crystal & symmetry & system & theory & result \\
\hline
HfZrTi$_2$O$_8$ & P422 & -4.5% uniaxial deformation along [110], cell otherwise fixed & DFT (PBEsol) & strain energy per atom 23.35 meV per atom; uniaxial tensile stress (negative in compression) -16.19 GPa \\
ZrPtS4 & - & sheet, -1% uniaxial strain in its plane, at right angles to a shortest lattice vector & GFN1-xTB (tight binding) & strain energy per atom 0.434 meV per atom; uniaxial stress as force per unit width (positive for tension) -0.347 N/m \\
Sn$_3$Ge$_4$C & P3m1 & -0.75% (10-10) biaxial strain & DFT (PBE) & strain energy per atom 1.290 meV per atom; ⟨σ$_∥$⟩ (tension positive) -0.982 GPa \\
Ga2PAs & P3m1 & +3% shear strain between [11-20] and [1-100] & GFN1-xTB (tight binding) & strain energy per atom 2.260 meV per atom; σ$_{shear}$ 1.051 GPa \\
SnCl$_4$ (tetrachlorostannane) & P2/c & +1.6% (001) biaxial strain & SevenNet-l3i5+D3(BJ) (machine-learned potential) & strain energy per atom 0.905 meV per atom; ⟨σ$_∥$⟩ (tension positive) 0.315 GPa \\
MgCdSSe & P3m1 & +2.4% biaxial strain in the (10-10) plane, other dimensions held & DFT (PBE) & strain energy per atom 9.270 meV per atom; ⟨σ$_∥$⟩ (tension positive) 2.400 GPa \\
Fe$_2$Pt$_2$PdNi & Cm & uniaxial strain ∥ [100]: +3.6% & EAM (force field) & strain energy per atom 4.940 meV per atom; uniaxial tensile stress (negative in compression) 3.687 GPa \\
HgZn$_4$S$_5$ & R3m & uniaxial strain ∥ [1-100]: -1% & MACE-MPA-0 (machine-learned potential) & strain energy per atom 0.478 meV per atom; uniaxial tensile stress (negative in compression) -0.711 GPa \\
LiLaPbP$_2$ & Pmmm & -2.25% equibiaxial strain in (001), other strain components zero & PET-OMat-S (machine-learned potential) & strain energy per atom 11.23 meV per atom; ⟨σ$_∥$⟩ (tension positive) -3.781 GPa \\
Al$_5$P$_4$As & Imm2 & uniaxial strain ∥ [100]: -1% & PET-MAD-S 1.6 (machine-learned potential) & strain energy per atom 0.809 meV per atom; uniaxial tensile stress (negative in compression) -1.240 GPa \\
GeSb$_2$Se$_2$Te$_2$ & R-3m & +3% equibiaxial strain in (0001), other strain components zero & PET-OMat-S (machine-learned potential) & strain energy per atom 16.59 meV per atom; ⟨σ$_∥$⟩ (tension positive) 2.808 GPa \\
Al$_2$PSb & R3m & +1% equibiaxial strain in (0001), other strain components zero & DFT (PBE) & strain energy per atom 2.129 meV per atom; ⟨σ$_∥$⟩ (tension positive) 1.430 GPa \\